compound, space group, functional, electronic density of states near the Fermi level (within about 0.2 eV) [states/eV per atom], Fermi-surface average of vF [10⁵ m/s]
intermetallic TiNbGa2, "Pmmm, #47", PBE, 0.496, 4.720